| formula | space group | theory | remark | formation energy from the elements [eV atom⁻¹] |
|---|---|---|---|---|
| BaZnBiBr | R-3m | r2SCAN meta-GGA | - | -1.23 |
| tetragonal Co2HfGe2 | I4/mmm | PET-OMat-S (machine-learned potential) | - | -0.40 |
| LaRh2Cu4 | I4/mmm | HSE06 hybrid DFT | - | -0.21 |
| HgZn3SeTe3 | Pmm2 | DFT-LDA | - | -0.39 |
| trigonal dizirconium carbide (Zr2C) | P-31m | r2SCAN+D3(BJ) | - | -0.66 |
| triclinic In2AlGa3P6 | P1 | HSE06 hybrid DFT | doubtful: it includes the strain energy of another functional's geometry | -0.48 |
| orthorhombic TaW3Mo4 | Pmmm | r2SCAN+SOC | - | -0.08 |
| orthorhombic MgZn3STeSe2 | Pmm2 | PET-OMAD-S (machine-learned potential) | - | -0.73 |